Within LDA, the (110) surface of BaSrSi [F-43m] (5.5 Å film) is found to have an ionisation energy of 1.81 eV.

A Ni dopant on an Al site (next to 8 Al and 4 Ti) in HfGa2-type TiAl2 (substituted fraction x = 1/16) was studied in M06-SX, where its N(E) within ~0.4 eV of EF equals 0.279 states/eV per atom.

A neutral Rh vacancy in ScRhNi4 [F-43m] (24-atom cell, from the pure elements) was studied in PBEsol, where its defect formation energy equals 1.70 eV.

Within HSE06, PdCu4 [C2/m] is found to have a N(E) within ~0.4 eV of EF of 0.239 states/eV per atom.

NaLa2FeO6 [R-3] was studied in PBEsol+U, where its maximum atom-resolved spin moment equals 2.821 Bohr magnetons.

PtBiSb [P213] was studied in LDA (remark: doubtful: it includes the strain energy of another functional's geometry), where its ΔHf equals -0.28 eV atom⁻¹.

Within HSE06, a Ba2AuCuAs2(11-20) slab [P-6m2] (11.0-Å-thick slab) is found to have an electron affinity χ of 2.97 eV.

Within r2SCAN, the (100) surface of MoFePtNi [I-4m2] (5.4 Å film) is found to have a theoretical VBM–CBM gap of 0.00 eV.

The (100) surface of MgZn2S2Te [Imm2] (4.0 Å film) was studied in PET-OMat-S (machine-learned potential), where its surface energy equals 0.23 J m⁻².

Within PBEsol, Y6Ag6Al15Ge [P1] is found to have a N(E) within ~0.4 eV of EF of 0.380 states/eV per atom.

Within r2SCAN, a free-standing 2D crystal of silicon monophosphide [R3m] (thickness of 4 layers) is found to have an electron effective mass m* of 0.25 m₀.

Within vdW-DF2, a dihafnium silicide(10-10) slab [P-62m] (12.5-Å-thick slab) (remark: doubtful: it includes the strain energy of another functional's geometry) is found to have a surface energy of 1.90 J m⁻².

an ordered Ta0.5Nb0.5C(100) slab [P4/nmm] (9.4-Å-thick slab) was studied in HSE06, where its N(E) within ~0.2 eV of EF equals 0.265 states/eV per atom.

a Ba3Y2O6(101) slab [I4/mmm] (4.3-Å-thick slab) was studied in PBEsol, where its electron affinity χ equals 1.43 eV.

A free-standing 2D crystal of Ti2Sn3S4Se6 [Cm] (thickness of 2 layers) was studied in rVV10 (remark: doubtful), where its electron affinity χ equals 5.69 eV.

Within HSE06, neutral antisite W on the Cr sublattice in WCrB [Immm] (supercell of 30 atoms) is found to have a N(E) within ~0.4 eV of EF of 0.371 states/eV per atom.

Within PBEsol, a Zn dopant on an Ag site in Co3Ag [P-6m2] (substituted fraction x = 1/9) is found to have a substitution energy of -1.06 eV.

Sr3Ni4Cu4 [I-42m] was studied in HSE06 (remark: doubtful: the average over energy may be far from the value at the Fermi level itself, and can even change the other way), where its N(E) within ~0.4 eV of EF equals 0.257 states/eV per atom.

Within r2SCAN, a ScRh4Ga3(10-10) slab [R-3m] (3.7-Å-thick slab) is found to have a work function Φ of 4.35 eV.

Within vdW-DF-C09, an Ag3Cu(100) slab [P4/nmm] (8.5-Å-thick slab) is found to have a work function Φ of 4.22 eV.

Within HSE06, Co3Ga2Al2 [R-3m] (remark: doubtful: it includes the strain energy of another functional's geometry) is found to have a ΔHf of -0.18 eV atom⁻¹.

Within LDA, a free-standing 2D crystal of YAsS4 [P-1] (thickness of 2 layers) is found to have an electron affinity χ of 5.23 eV.

Experimentally, KMo3Te3 (P63/m) has a = 9.6, c = 4.6 Å. Within r2SCAN, KMo3Te3 [P63/m] (remark: doubtful: two programs disagree under PBEsol) is found to have a unit-cell edge length a of 9.808 angstrom.

ordered Mg2PdGa0.5Al0.5 [P-6m2] was studied in LDA, where its N(E) within ~0.2 eV of EF equals 0.322 states/eV per atom.

Within r2SCAN, a neutral Fr vacancy defect in FrRb3Se2 [P-4m2] (supercell of 24 atoms) is found to have a M_tot per cell of 1 Bohr magnetons and a maximum atom-resolved spin moment of 0.123 Bohr magnetons.

Within r2SCAN, Ba2Sr2RhAu [P-4m2] is found to have a ΔHf of -0.38 eV atom⁻¹.

Within r²SCAN+rVV10, a dilead trioxide(001) slab [Pnma] (11.7-Å-thick slab) (remark: doubtful: the cells may differ in a second way, such as a distortion that only some of them made, so their differences needn't come from the stated change) is found to have an ionisation energy of 5.14 eV.

a Nb2RhCo(110) slab [P4/mmm] (7.9-Å-thick slab) was studied in HSE06, where its theoretical VBM–CBM gap equals 0.00 eV.

A Mg dopant on a Ru site in SrRu2O6 [P-31m] (16.7% Mg-doped) was studied in vdW-DF2, where its theoretical energy gap between occupied and unoccupied states equals 0.000 eV.

Within SG4, a Si dopant on a P site in ordered In0.75Ga0.25P0.25Sb0.75 [P1] (substituted fraction x = 1/4) (remark: doubtful) is found to have a substitution energy of 1.03 eV.

Within PET-OMat-S (machine-learned potential), As substituting for S (site 4 of 5) in ZrMo3S5Te3 [P3m1] (1 in 20) (remark: doubtful: it includes the strain energy of another functional's geometry) is found to have a substitution energy of 2.02 eV.

Within HSE06, a Sc dopant on an Al site (6-fold site) in Cu2Al3 [P-3m1] (substituted fraction x = 1/27) (remark: doubtful: it includes the strain energy of another functional's geometry) is found to have a substitution energy of 0.15 eV.